First-principles data

Within r2SCAN+rVV10, R-3m As(0001) on Pnma SrZnO2(001) (remark: this method failed a lab check: work of separation) is found to have a work of separation W_sep of 0.630 J/m².
the Nb3B4(101)/Bi2O3(11-1) interface was studied in r2SCAN+rVV10 (remark: this method failed a lab check: work of separation), where its work of separation W_sep equals 2.64 J/m².